First-principles data

- CH3 on Si-terminated C54 TiSi2(111) with 5.9 preadsorbed I atoms per nm², 1.36 nm² of surface per periodic cell: rev-vdW-DF2 (remark: this method missed its lab check on clean surfaces; the layer has a lower arrangement that the search missed) adsorption energy (negative if bound) -2.04 eV, change in adsorption energy from the clean surface (positive if weaker) 0.13 eV
- amorphous HfF4, ligand transfer F* + CCl4 → Cl* + CFCl3, which hands Cl to a top Hf atom (originally bonded to 6 F), simulation cell with a 1.39 nm² cross-section parallel to the surface: r2SCAN+rVV10 (remark: one site of one small amorphous model) length of the new Cl-Hf bond in the product 2.32 Å
- (10-10) O2 Si1 surface in P3121, #152, α-quartz structure, 17.0 Å slab, relaxed in the 1×1 cell, a corrugated cut whose sides interlock by 1.15 Å, with O outermost on both sides, on one of the slab's two faces, for the Si atom 0.84 Å below the outermost atom: r²SCAN (remark: the slab may have begun to change phase, so it may depend on the thickness; may depend on the slab's thickness) outward displacement from the bulk site -1.46 Å, lateral displacement from the bulk site 1.15 Å, Bader charge 3.25 e, shortest Si-O distance 1.623 Å
- wurtzite GaN with Zn on 25% of the cation sites and Ge on 25% of the cation sites, stress-free, one quasi-random Ga24Zn12Ge12N48 cell, single domain: HSE (remark: not checked against measurements) piezoelectric constant e33 0.67 C/m², piezoelectric constant e31 -0.35 C/m², piezoelectric constant e15 -0.26 C/m², piezoelectric constant e31,f of a clamped film -0.52 C/m²
- rutile GeO2 in P42/mnm, #136, W substituting for Ge, spin-1/2 defect with q = +1, phonon-electron scattering omitted, mean over crystal directions: PBEsol (partly with r2SCAN force constants) + T-matrix and Boltzmann transport (remark: the same calculation in r2SCAN missed its lab check on dopants that give free carriers; the defect's scattering is probably a little low; leaves out scattering by the defect's spin or reorientation) lattice thermal conductivity at 300 K (1e17 defects/cm³) 44.9 W/(m K), lattice thermal conductivity at 300 K (1e18 defects/cm³) 44.7 W/(m K), lattice thermal conductivity at 300 K (1e19 defects/cm³) 43.1 W/(m K), lattice thermal conductivity at 300 K (1e20 defects/cm³) 34.4 W/(m K), lattice thermal conductivity at 300 K (1e21 defects/cm³) 17.6 W/(m K)
- one C atom on free-standing graphene with a divacancy rebuilt as three pentagons and three heptagons, in its as-landed position: RPBE-D3(0) on r2SCAN+rVV10 geometries (remark: bonds of the sheet break open; the spin state depends on the k-mesh) net spin moment 0.88 μB
- bixbyite Y2O3, vanadium substituting for Y, on Y bonded to 6 O at 2.28 Å on average, magnetization 1 μB per cell at charge +3 and 0 μB per cell at charge +2: HISS (remark: the host itself traps this carrier about as well; this method missed its lab check) transition level above valence band (+3/+2) 0.82 eV, transition level below conduction band (+3/+2) 5.60 eV
- Si(100)-(2×1) with the dangling bond of every dimer atom saturated by one F, N atom (in C8H24N4Zr; bonded to 2 C and Zr, and to Si of the surface; one of 2 alike) of reacted Zr(NMe2)4 (split into C4H12F2N2Zr (with F2 from the slab, with no bond to the surface) and 2 × C2H6N (on Si)), at a coverage of 0.85/nm²: PBEsol ΔSCF on r2SCAN+rVV10 geometries (remark: its lab check passed, but had no case like this; other products may be lower) core-level N 1s binding energy (from the vacuum level of the adsorbate-free surface, calibrated to one measured line) 404.53 eV
- monoclinic HfO2 in P21/c, Al on Hf's site next to Nb on Hf's site, charge +1, spin 1/2, about C1 symmetry, nucleus: Al with 6 O at 1.84 to 2.09 Å, part of the defect, 2.07 Å from the atom with the most spin: r2SCAN on HSE06 geometries (remark: a lower, rearranged state exists; the sign means little, as η is near 1) quadrupole coupling eQVzz/h of ²⁷Al -5.61 MHz
- homogeneous gas reaction in which Hf(CH3)I3 and Al(CH3)3 swap ligands to yield Hf(CH3)2I2 and Al(CH3)2I: collision-limit rate theory on ωB97M-V//ωB97X-D3(BJ) (remark: not checked against measurements; no saddle was found, and the real rate may be far lower) log10 of an upper bound on the reaction probability per collision (100 °C, high-pressure limit) -1.6, log10 of an upper bound on the reaction probability per collision (200 °C, high-pressure limit) -1.0, log10 of an upper bound on the reaction probability per collision (300 °C, high-pressure limit) -0.7, log10 of an upper bound on the reaction probability per collision (400 °C, high-pressure limit) -0.5
- protonolysis reaction ScCl3(g) + CH3CH2OH(g) → Sc(CH3CH2O)Cl2(g) + HCl(g): PW6B95-D3(BJ)//ωB97X-D3(BJ) (remark: the same calculation in ωB97M-V missed its lab check on transition metals' reaction enthalpies) reaction enthalpy at 298 K 9.8 kJ/mol
- gas-phase reaction of Rh(hfac)(CO)2 with H2O2 giving Rh(OOH)(CO)2 and hexafluoroacetylacetone (enol form), Hhfac: hexafluoroacetylacetone (enol), hfac: hexafluoroacetylacetonate: collision-limit rate theory on PBE0-D3(BJ)//ωB97X-D3(BJ) (remark: the same calculation in ωB97M-V missed its lab check on rates; no saddle was found, and the real rate may be far lower; a second search found a slower path, over a saddle) log10 of an upper bound on the rate constant in cm³ molecule⁻¹ s⁻¹ (100 °C, high-pressure limit) -21.5, log10 of an upper bound on the rate constant in cm³ molecule⁻¹ s⁻¹ (200 °C, high-pressure limit) -18.5, log10 of an upper bound on the rate constant in cm³ molecule⁻¹ s⁻¹ (300 °C, high-pressure limit) -16.5, log10 of an upper bound on the rate constant in cm³ molecule⁻¹ s⁻¹ (400 °C, high-pressure limit) -15.1
- hexagonal GaN, B substituting for Ga complexed with a Ga vacancy defect, global-minimum configuration found for each charge state: DD-r2SCAN (remark: the spin is unsure; not checked against measurements) lowest principal value of the elastic dipole (positive if it expands the crystal) (charge 0) -14.4 eV, middle principal value of the elastic dipole (positive if it expands the crystal) (charge 0) -13.9 eV, highest principal value of the elastic dipole (positive if it expands the crystal) (charge 0) -7.9 eV
- the gas-phase oxidative addition Ir(C2H4)(acac) + CH3OH → IrH(C2H4)(CH3O)(acac), acac: acetylacetonate: ωB97X-D3(BJ) O-H distance (broken bond, in the product) 2.92 Å, O-H Mayer bond order (broken bond, in the product) 0.03, Ir-O distance (new bond in the product) 1.94 Å, Ir-O Mayer bond order (new bond in the product) 0.82, Ir-H distance (new bond in the product) 1.53 Å, Ir-H Mayer bond order (new bond in the product) 0.96
- gaseous C2F5CN, name: pentafluoropropionitrile: G0W0@ωB97X-D3(BJ)//ωB97X-D3(BJ) (remark: not checked against measurements) binding energy of occupied level 15 (counted from the highest, with levels of like energy grouped) 29.7 eV, binding energy of occupied level 16 (counted from the highest, with levels of like energy grouped) 39.5 eV, binding energy of occupied level 18 (counted from the highest, with levels of like energy grouped) 41.0 eV
- Si2 Ta1 in P6222, #180, Os diffusion by exchange with a vacancy, on the Ta sublattice, in a pair with one Ta vacancy: r²SCAN Bader charge of Os (at the transition state) -1.08 e, magnetic moment of Os (at the transition state) 0.01 μB, relaxation volume (at the transition state) -1.4 Å³, shortest Os-Si distance (at the transition state) 2.53 Å, shortest Os-Ta distance (at the transition state) 3.21 Å